Relaxed structures from a DFT study of CF2 adsorbed on hydroxylated α-Al2O3(0001), with 5.1 terminal OH and 5.1 bridging OH per nm²

They can include metastable forms and reference structures, such as a clean host or a free molecule. Learned potentials proposed many of the starting structures, and made any amorphous part.

A slab (Al56CF2H28O98), relaxed in r2SCAN+rVV10 with the first 56 atoms held:
185
Lattice="12.5758 0 0 -6.2879 10.891 0 0 0 29" pbc="T T F"
H 12.078 0.426 5.001
H 7.579 1.984 5.002
H 3.086 3.545 5.004
H -1.402 5.098 5.001
H 6.686 6.653 5.001
H 2.189 8.203 5
H -2.3 9.76 5
O 7.993 1.371 5.608
O 3.509 2.935 5.607
O -0.982 4.489 5.608
O 7.103 6.043 5.608
O 2.608 7.595 5.608
O -1.886 9.149 5.608
O 6.199 10.703 5.608
H 1.772 1.181 7.071
H 9.855 2.739 7.071
H 5.361 4.297 7.069
H 0.868 5.855 7.068
H -3.622 7.409 7.069
H 4.464 8.963 7.069
H -0.028 10.52 7.068
Al 7.934 1.521 7.303
Al 3.443 3.078 7.303
Al -1.048 4.633 7.303
Al 7.036 6.189 7.303
Al 2.545 7.744 7.303
Al -1.947 9.3 7.302
Al 6.138 10.855 7.303
O 1.209 1.086 7.858
O 9.293 2.642 7.858
O 4.803 4.198 7.859
O 0.311 5.755 7.858
O -4.18 7.31 7.858
O 3.904 8.866 7.857
O -0.588 10.422 7.856
O 10.981 0.625 8.012
O 3.784 1.529 8.037
O 6.489 2.181 8.012
O -0.707 3.085 8.038
O 1.997 3.737 8.011
O 7.378 4.64 8.038
O -2.493 5.293 8.012
O 2.887 6.196 8.038
O 5.591 6.848 8.012
O -1.605 7.752 8.038
O 1.1 8.405 8.012
O 6.479 9.307 8.038
O -3.392 9.96 8.012
O 1.988 10.864 8.038
Al 5.336 1.127 8.858
Al 0.845 2.683 8.858
Al 8.929 4.239 8.858
Al 4.438 5.795 8.858
Al -0.054 7.351 8.858
Al -4.545 8.906 8.858
Al 3.539 10.462 8.858
Al 2.733 0.521 9.204
Al 10.813 2.078 9.199
Al 6.325 3.634 9.205
Al 1.835 5.187 9.202
Al -2.66 6.745 9.203
Al 5.428 8.297 9.206
Al 0.936 9.856 9.2
O 4.301 0.079 10.105
O 6.742 0.543 10.122
O 9.609 0.958 10.127
O -0.188 1.638 10.096
O 2.258 2.105 10.134
O 5.111 2.518 10.139
O 7.893 3.192 10.094
O 10.338 3.667 10.117
O 0.624 4.077 10.14
O 3.408 4.745 10.102
O 5.846 5.217 10.132
O 8.707 5.638 10.138
O -1.087 6.306 10.099
O 1.354 6.767 10.123
O 4.22 7.186 10.139
O 7 7.862 10.107
O -3.136 8.334 10.137
O -0.275 8.745 10.143
O 2.51 9.409 10.092
O 4.953 9.881 10.13
O -4.765 10.3 10.151
Al 2.683 7.776 10.942
Al 12.555 0.009 10.956
Al 8.07 1.557 10.951
Al 3.586 3.122 10.96
Al -0.922 4.673 10.953
Al 7.171 6.225 10.967
Al -1.81 9.339 10.964
Al 5.406 1.035 11.455
Al 0.91 2.598 11.451
Al 8.986 4.146 11.46
Al 4.523 5.683 11.479
Al 0.008 7.25 11.457
Al -4.478 8.814 11.471
Al 3.608 10.365 11.454
O 9.193 2.496 12.25
O 8.365 0.073 12.259
O 11.222 0.483 12.288
O 1.072 0.967 12.315
O 3.87 1.623 12.294
O 6.707 2.025 12.284
O -0.626 3.191 12.268
O 2.236 3.6 12.29
O 7.457 4.765 12.27
O -2.261 5.159 12.285
O 0.181 5.624 12.319
O 2.972 6.286 12.274
O 5.829 6.723 12.3
O 8.275 7.195 12.336
O -1.526 7.857 12.283
O 1.342 8.255 12.268
O 3.787 8.737 12.319
O 6.56 9.413 12.304
O -3.148 9.84 12.316
O -0.711 10.297 12.335
O 4.698 4.059 12.351
Al 2.628 0.539 13.187
Al 10.733 2.085 13.184
Al 1.747 5.182 13.212
Al -2.739 6.733 13.231
Al 5.348 8.299 13.231
Al 0.886 9.836 13.181
Al 6.326 3.612 13.333
Al 8.144 1.528 13.544
Al 2.749 7.674 13.535
Al 3.641 3.04 13.551
Al -0.868 4.575 13.558
Al 7.241 6.139 13.567
Al -1.729 9.249 13.574
Al 6.325 10.81 13.568
O 7.045 0.366 14.387
O 9.701 1.073 14.355
O 2.491 1.968 14.405
O 7.725 3.034 14.424
O -2.025 3.523 14.398
O 0.694 4.174 14.382
O 6.079 5.118 14.441
O 8.786 5.717 14.401
O 1.591 6.632 14.399
O 4.292 7.298 14.388
O -2.888 8.202 14.422
O -0.175 8.829 14.372
O -4.672 10.42 14.383
O 5.139 2.64 14.455
O 2.376 9.258 14.507
O 5.173 9.771 14.461
O -0.313 1.52 14.553
O 3.265 4.626 14.565
O -1.221 6.168 14.563
O 6.878 7.753 14.581
O -2.007 10.845 14.717
Al 5.645 1.114 14.997
Al 1.041 2.628 15.111
Al 8.995 4.07 15.053
Al 4.621 5.751 15.125
Al 0.144 7.281 15.112
Al -4.332 8.871 15.118
Al 3.677 10.415 15.087
H 11.637 1.479 15.293
H 2.695 4.543 15.347
H -1.821 6.042 15.316
H 1.819 9.158 15.296
H 6.318 7.641 15.366
H -2.686 10.802 15.408
H 7.24 0.736 16.746
O 3.208 10.593 16.742
O 6.362 1.18 16.771
O 0.982 2.773 16.812
O 8.961 4.079 16.789
O 4.492 5.912 16.821
O 0.116 7.437 16.813
O -4.345 9.076 16.814
H 7.228 3.043 17.241
H 9.72 3.782 17.29
H 1.316 2.108 17.412
H 4.85 5.279 17.44
H 0.561 6.819 17.392
H -3.932 8.454 17.412
H 3.458 9.996 17.447
F 5.22 2.893 17.535
C 6.446 2.355 17.589
F 6.683 1.946 18.837

A slab (Al56CF2H28O98), relaxed in r2SCAN+rVV10 with the first 56 atoms held:
185
Lattice="12.5758 0 0 -6.2879 10.891 0 0 0 29" pbc="T T F"
H 12.078 0.426 5.001
H 7.579 1.984 5.002
H 3.086 3.545 5.004
H -1.402 5.098 5.001
H 6.686 6.653 5.001
H 2.189 8.203 5
H -2.3 9.76 5
O 7.993 1.371 5.608
O 3.509 2.935 5.607
O -0.982 4.489 5.608
O 7.103 6.043 5.608
O 2.608 7.595 5.608
O -1.886 9.149 5.608
O 6.199 10.703 5.608
H 1.772 1.181 7.071
H 9.855 2.739 7.071
H 5.361 4.297 7.069
H 0.868 5.855 7.068
H -3.622 7.409 7.069
H 4.464 8.963 7.069
H -0.028 10.52 7.068
Al 7.934 1.521 7.303
Al 3.443 3.078 7.303
Al -1.048 4.633 7.303
Al 7.036 6.189 7.303
Al 2.545 7.744 7.303
Al -1.947 9.3 7.302
Al 6.138 10.855 7.303
O 1.209 1.086 7.858
O 9.293 2.642 7.858
O 4.803 4.198 7.859
O 0.311 5.755 7.858
O -4.18 7.31 7.858
O 3.904 8.866 7.857
O -0.588 10.422 7.856
O 10.981 0.625 8.012
O 3.784 1.529 8.037
O 6.489 2.181 8.012
O -0.707 3.085 8.038
O 1.997 3.737 8.011
O 7.378 4.64 8.038
O -2.493 5.293 8.012
O 2.887 6.196 8.038
O 5.591 6.848 8.012
O -1.605 7.752 8.038
O 1.1 8.405 8.012
O 6.479 9.307 8.038
O -3.392 9.96 8.012
O 1.988 10.864 8.038
Al 5.336 1.127 8.858
Al 0.845 2.683 8.858
Al 8.929 4.239 8.858
Al 4.438 5.795 8.858
Al -0.054 7.351 8.858
Al -4.545 8.906 8.858
Al 3.539 10.462 8.858
Al 2.732 0.52 9.201
Al 10.816 2.078 9.203
Al 6.323 3.633 9.199
Al 1.831 5.19 9.201
Al -2.655 6.744 9.205
Al 5.426 8.3 9.203
Al 0.937 9.853 9.207
O 4.306 0.074 10.098
O 6.748 0.545 10.13
O 9.607 0.962 10.144
O -0.192 1.633 10.098
O 2.248 2.099 10.114
O 5.115 2.515 10.128
O 7.897 3.192 10.097
O 10.339 3.663 10.129
O 0.617 4.077 10.131
O 3.402 4.753 10.087
O 5.85 5.225 10.118
O 8.709 5.634 10.139
O -1.085 6.306 10.104
O 1.355 6.773 10.132
O 4.218 7.193 10.143
O 6.998 7.861 10.102
O -3.134 8.329 10.135
O -0.271 8.745 10.145
O 2.512 9.412 10.111
O 4.949 9.881 10.137
O -4.765 10.296 10.145
Al 3.571 3.118 10.939
Al 7.17 6.229 10.947
Al 12.559 0.005 10.958
Al 8.069 1.56 10.951
Al -0.906 4.677 10.96
Al 2.676 7.775 10.969
Al -1.805 9.336 10.962
Al 4.495 5.703 11.447
Al 5.399 1.033 11.456
Al 0.905 2.592 11.452
Al 9.005 4.144 11.457
Al 0.025 7.245 11.479
Al -4.475 8.815 11.464
Al 3.609 10.36 11.472
O 4.699 4.064 12.246
O 8.359 0.069 12.293
O 11.217 0.484 12.302
O 1.074 0.954 12.309
O 3.86 1.627 12.257
O 6.734 2.037 12.279
O 9.171 2.512 12.318
O -0.634 3.184 12.27
O 2.217 3.586 12.252
O 7.464 4.742 12.268
O -2.257 5.163 12.288
O 0.2 5.621 12.338
O 2.975 6.32 12.282
O 5.82 6.709 12.302
O 8.273 7.183 12.321
O -1.519 7.862 12.288
O 1.34 8.278 12.3
O 6.564 9.406 12.29
O -3.149 9.832 12.303
O -0.712 10.304 12.338
O 3.792 8.735 12.36
Al 2.645 0.536 13.183
Al 10.746 2.079 13.219
Al 6.243 3.624 13.165
Al -2.728 6.746 13.222
Al 5.363 8.29 13.238
Al 0.858 9.854 13.23
Al 1.798 5.154 13.319
Al 3.602 3.066 13.522
Al -0.85 4.584 13.549
Al 7.243 6.133 13.542
Al 8.144 1.469 13.554
Al 2.746 7.687 13.573
Al -1.743 9.264 13.575
Al -6.232 10.81 13.565
O 5.173 2.656 14.31
O 6.979 0.433 14.434
O 9.694 1.066 14.387
O 2.5 1.947 14.385
O -2.012 3.531 14.401
O 0.651 4.174 14.409
O 3.206 4.584 14.401
O 6.096 5.077 14.401
O 8.782 5.735 14.386
O 1.583 6.667 14.431
O -2.898 8.203 14.419
O -0.192 8.853 14.397
O 5.2 9.743 14.431
O -4.67 10.402 14.384
O 4.298 7.245 14.478
O 6.869 7.728 14.543
O -0.288 1.52 14.571
O 7.767 3.053 14.556
O -1.23 6.186 14.557
O 2.392 9.293 14.583
O -2.065 10.856 14.651
Al 4.514 5.56 14.896
Al 5.542 1.155 15.093
Al 1.098 2.664 15.123
Al 9.118 4.18 15.107
Al 0.131 7.298 15.125
Al -4.351 8.85 15.114
Al 3.751 10.416 15.125
H -1.785 6.083 15.347
H 6.287 7.611 15.309
H -2.748 10.817 15.339
H 11.717 1.437 15.351
H 7.244 2.911 15.364
H 1.828 9.184 15.366
H 5.104 3.836 16.608
O 5.626 1.808 16.707
O 4.703 4.741 16.674
O 1.079 2.688 16.844
O 9.02 4.293 16.809
O 0.026 7.42 16.825
O -4.462 8.96 16.816
O 3.699 10.573 16.825
H 2.869 3.876 17.247
F 2.96 5.886 17.305
H 1.226 1.889 17.351
H 9.466 3.684 17.396
H 0.447 6.789 17.408
H -4.003 8.355 17.398
H 4.161 9.991 17.425
H 5.987 1.355 17.471
C 3.554 4.691 17.496
F 3.952 4.613 18.77

A slab (Al56CF2H28O98), relaxed in r2SCAN+rVV10 with the first 56 atoms held:
185
Lattice="12.5758 0 0 -6.2879 10.891 0 0 0 29" pbc="T T F"
H 12.078 0.426 5.001
H 7.579 1.984 5.002
H 3.086 3.545 5.004
H -1.402 5.098 5.001
H 6.686 6.653 5.001
H 2.189 8.203 5
H -2.3 9.76 5
O 7.993 1.371 5.608
O 3.509 2.935 5.607
O -0.982 4.489 5.608
O 7.103 6.043 5.608
O 2.608 7.595 5.608
O -1.886 9.149 5.608
O 6.199 10.703 5.608
H 1.772 1.181 7.071
H 9.855 2.739 7.071
H 5.361 4.297 7.069
H 0.868 5.855 7.068
H -3.622 7.409 7.069
H 4.464 8.963 7.069
H -0.028 10.52 7.068
Al 7.934 1.521 7.303
Al 3.443 3.078 7.303
Al -1.048 4.633 7.303
Al 7.036 6.189 7.303
Al 2.545 7.744 7.303
Al -1.947 9.3 7.302
Al 6.138 10.855 7.303
O 1.209 1.086 7.858
O 9.293 2.642 7.858
O 4.803 4.198 7.859
O 0.311 5.755 7.858
O -4.18 7.31 7.858
O 3.904 8.866 7.857
O -0.588 10.422 7.856
O 10.981 0.625 8.012
O 3.784 1.529 8.037
O 6.489 2.181 8.012
O -0.707 3.085 8.038
O 1.997 3.737 8.011
O 7.378 4.64 8.038
O -2.493 5.293 8.012
O 2.887 6.196 8.038
O 5.591 6.848 8.012
O -1.605 7.752 8.038
O 1.1 8.405 8.012
O 6.479 9.307 8.038
O -3.392 9.96 8.012
O 1.988 10.864 8.038
Al 5.336 1.127 8.858
Al 0.845 2.683 8.858
Al 8.929 4.239 8.858
Al 4.438 5.795 8.858
Al -0.054 7.351 8.858
Al -4.545 8.906 8.858
Al 3.539 10.462 8.858
Al 2.732 0.521 9.203
Al 10.817 2.077 9.204
Al 6.325 3.632 9.202
Al 1.833 5.188 9.202
Al -2.657 6.744 9.203
Al 5.427 8.3 9.203
Al 0.936 9.855 9.202
O 4.304 0.08 10.096
O 6.745 0.548 10.126
O 9.607 0.965 10.141
O -0.188 1.636 10.099
O 2.253 2.104 10.128
O 5.116 2.52 10.14
O 7.899 3.191 10.098
O 10.34 3.661 10.132
O 0.624 4.075 10.142
O 3.407 4.746 10.096
O 5.849 5.215 10.129
O 8.71 5.631 10.142
O -1.086 6.302 10.099
O 1.355 6.771 10.127
O 4.219 7.188 10.139
O 6.999 7.858 10.098
O -3.136 8.328 10.128
O -0.274 8.743 10.139
O 2.509 9.414 10.096
O 4.95 9.884 10.128
O -4.766 10.299 10.14
Al 12.561 0.005 10.955
Al 8.068 1.559 10.952
Al 3.576 3.116 10.953
Al -0.912 4.673 10.96
Al 7.172 6.229 10.954
Al 2.679 7.783 10.953
Al -1.812 9.34 10.953
Al 5.404 1.03 11.46
Al 0.912 2.588 11.464
Al 9.001 4.143 11.461
Al 4.508 5.699 11.46
Al 0.015 7.255 11.462
Al -4.475 8.81 11.463
Al 3.61 10.364 11.461
O 8.359 0.068 12.273
O 11.221 0.488 12.289
O 1.085 0.957 12.319
O 3.866 1.627 12.274
O 6.731 2.043 12.284
O 9.173 2.515 12.328
O -0.627 3.184 12.286
O 2.238 3.6 12.288
O 4.678 4.068 12.317
O 7.463 4.735 12.28
O -2.255 5.156 12.3
O 0.187 5.623 12.318
O 2.97 6.293 12.27
O 5.833 6.71 12.288
O 8.273 7.178 12.32
O -1.526 7.85 12.273
O 1.341 8.267 12.283
O 3.783 8.735 12.318
O 6.562 9.405 12.276
O -3.153 9.825 12.286
O -0.712 10.292 12.314
Al 2.656 0.515 13.219
Al 10.746 2.067 13.225
Al 6.246 3.624 13.212
Al 1.761 5.182 13.217
Al -2.728 6.744 13.225
Al 5.353 8.295 13.221
Al 0.859 9.845 13.22
Al 8.139 1.453 13.548
Al 3.646 3.021 13.553
Al -0.841 4.587 13.566
Al 7.236 6.137 13.55
Al 2.752 7.687 13.55
Al -1.747 9.246 13.55
Al -6.235 10.8 13.555
O 6.983 0.409 14.399
O 9.688 1.056 14.38
O 2.494 1.968 14.404
O 5.197 2.611 14.373
O -1.996 3.53 14.427
O 0.708 4.169 14.381
O 6.092 5.075 14.406
O 8.788 5.729 14.384
O 1.598 6.631 14.392
O 4.301 7.277 14.374
O -2.902 8.195 14.402
O -0.199 8.838 14.364
O 5.187 9.748 14.404
O -4.685 10.396 14.377
O -0.315 1.505 14.567
O 7.764 3.039 14.567
O 3.286 4.613 14.567
O -1.198 6.18 14.583
O 6.875 7.723 14.567
O 2.381 9.274 14.567
O -2.11 10.837 14.566
Al 5.54 1.066 15.115
Al 1.051 2.624 15.121
Al 9.106 4.165 15.06
Al 4.646 5.736 15.119
Al 0.167 7.307 15.116
Al -4.344 8.852 15.123
Al 3.74 10.398 15.121
H 11.711 1.398 15.362
H 7.206 2.932 15.356
H 2.73 4.509 15.357
H -1.742 6.084 15.389
H 6.327 7.615 15.363
H 1.848 9.146 15.373
H -2.662 10.729 15.359
O 5.503 1.235 16.807
O 1.002 2.775 16.814
O 8.924 4.136 16.799
O 4.596 5.895 16.811
O 0.251 7.573 16.793
O -4.403 9.024 16.813
O 3.682 10.533 16.814
F -2.365 5.941 17.14
H 5.925 0.623 17.41
H 1.408 2.157 17.42
H 5.06 5.321 17.419
H 0.625 6.954 17.418
H -4.099 8.339 17.408
H 4.101 9.92 17.417
C 9.131 5.143 17.601
F 8.067 6.025 17.617
H 9.367 4.881 18.633

A slab (Al56CF2H28O98), relaxed in r2SCAN+rVV10 with the first 56 atoms held:
185
Lattice="12.5758 0 0 -6.2879 10.891 0 0 0 29" pbc="T T F"
H 12.078 0.426 5.001
H 7.579 1.984 5.002
H 3.086 3.545 5.004
H -1.402 5.098 5.001
H 6.686 6.653 5.001
H 2.189 8.203 5
H -2.3 9.76 5
O 7.993 1.371 5.608
O 3.509 2.935 5.607
O -0.982 4.489 5.608
O 7.103 6.043 5.608
O 2.608 7.595 5.608
O -1.886 9.149 5.608
O 6.199 10.703 5.608
H 1.772 1.181 7.071
H 9.855 2.739 7.071
H 5.361 4.297 7.069
H 0.868 5.855 7.068
H -3.622 7.409 7.069
H 4.464 8.963 7.069
H -0.028 10.52 7.068
Al 7.934 1.521 7.303
Al 3.443 3.078 7.303
Al -1.048 4.633 7.303
Al 7.036 6.189 7.303
Al 2.545 7.744 7.303
Al -1.947 9.3 7.302
Al 6.138 10.855 7.303
O 1.209 1.086 7.858
O 9.293 2.642 7.858
O 4.803 4.198 7.859
O 0.311 5.755 7.858
O -4.18 7.31 7.858
O 3.904 8.866 7.857
O -0.588 10.422 7.856
O 10.981 0.625 8.012
O 3.784 1.529 8.037
O 6.489 2.181 8.012
O -0.707 3.085 8.038
O 1.997 3.737 8.011
O 7.378 4.64 8.038
O -2.493 5.293 8.012
O 2.887 6.196 8.038
O 5.591 6.848 8.012
O -1.605 7.752 8.038
O 1.1 8.405 8.012
O 6.479 9.307 8.038
O -3.392 9.96 8.012
O 1.988 10.864 8.038
Al 5.336 1.127 8.858
Al 0.845 2.683 8.858
Al 8.929 4.239 8.858
Al 4.438 5.795 8.858
Al -0.054 7.351 8.858
Al -4.545 8.906 8.858
Al 3.539 10.462 8.858
Al 2.732 0.521 9.203
Al 10.817 2.076 9.203
Al 6.325 3.632 9.203
Al 1.834 5.188 9.202
Al -2.657 6.745 9.202
Al 5.427 8.3 9.203
Al 0.936 9.856 9.203
O 4.305 0.08 10.097
O 6.746 0.549 10.129
O 9.607 0.965 10.142
O -0.187 1.635 10.098
O 2.254 2.104 10.128
O 5.117 2.52 10.14
O 7.898 3.19 10.099
O 10.339 3.66 10.129
O 0.624 4.076 10.14
O 3.407 4.747 10.097
O 5.848 5.216 10.128
O 8.709 5.631 10.14
O -1.086 6.303 10.098
O 1.356 6.772 10.127
O 4.218 7.188 10.14
O 6.999 7.859 10.097
O -3.136 8.327 10.127
O -0.274 8.744 10.139
O 2.508 9.415 10.098
O 4.949 9.884 10.128
O -4.766 10.299 10.14
Al 12.561 0.005 10.956
Al 8.069 1.559 10.957
Al 3.578 3.116 10.955
Al -0.913 4.672 10.953
Al 7.171 6.229 10.952
Al 2.68 7.784 10.954
Al -1.812 9.34 10.953
Al 5.406 1.03 11.463
Al 0.915 2.587 11.463
Al 8.998 4.142 11.459
Al 4.507 5.699 11.461
Al 0.017 7.255 11.461
Al -4.476 8.812 11.461
Al 3.609 10.366 11.463
O 8.358 0.073 12.278
O 11.22 0.489 12.289
O 1.087 0.956 12.319
O 3.868 1.627 12.275
O 6.731 2.045 12.291
O 9.172 2.517 12.33
O -0.626 3.182 12.278
O 2.238 3.6 12.287
O 4.679 4.068 12.318
O 7.462 4.737 12.277
O -2.254 5.154 12.29
O 0.19 5.623 12.318
O 2.968 6.294 12.275
O 5.832 6.713 12.286
O 8.273 7.179 12.316
O -1.522 7.851 12.273
O 1.339 8.268 12.287
O 3.782 8.736 12.318
O 6.561 9.406 12.276
O -3.152 9.822 12.284
O -0.709 10.291 12.318
Al 2.66 0.513 13.222
Al 10.746 2.066 13.221
Al 6.246 3.628 13.216
Al 1.763 5.182 13.223
Al -2.73 6.743 13.212
Al 5.352 8.295 13.223
Al 0.861 9.849 13.223
Al 7.236 6.138 13.548
Al 8.136 1.462 13.559
Al 3.648 3.02 13.555
Al -0.838 4.579 13.55
Al 2.749 7.689 13.552
Al -1.744 9.245 13.553
Al -6.232 10.801 13.556
O 6.983 0.413 14.411
O 9.689 1.061 14.384
O 2.494 1.969 14.402
O 5.2 2.613 14.382
O -1.988 3.527 14.416
O 0.705 4.171 14.378
O 6.088 5.081 14.399
O 8.79 5.729 14.376
O 1.597 6.638 14.405
O 4.298 7.281 14.376
O -2.899 8.191 14.403
O -0.195 8.838 14.38
O 5.188 9.75 14.406
O -4.684 10.393 14.377
O -2.115 10.838 14.548
O -0.31 1.507 14.569
O 7.769 3.057 14.581
O 3.283 4.615 14.563
O -1.211 6.176 14.552
O 6.875 7.723 14.564
O 2.38 9.285 14.555
Al 5.532 1.063 15.121
Al 1.054 2.629 15.122
Al 9.128 4.173 15.063
Al 4.645 5.737 15.12
Al 0.151 7.292 15.117
Al -4.344 8.85 15.122
Al 3.742 10.402 15.12
H -1.763 6.091 15.345
H 11.711 1.407 15.361
H 7.194 2.991 15.365
H 2.745 4.5 15.366
H 6.336 7.607 15.365
H 1.836 9.183 15.354
H -2.647 10.732 15.355
O 5.39 1.138 16.811
O 1.023 2.794 16.812
O 9.173 4.239 16.805
O 4.582 5.87 16.814
O 0.064 7.408 16.812
O -4.417 9.012 16.812
O 3.652 10.511 16.814
F 7.016 3.968 17.311
H 5.835 0.554 17.424
H 1.453 2.192 17.419
H 5.104 5.296 17.375
H 0.502 6.804 17.41
H -4.114 8.341 17.422
H 4.088 9.91 17.416
F 7.917 5.961 17.481
C 8.222 4.616 17.622
H 8.423 4.43 18.678
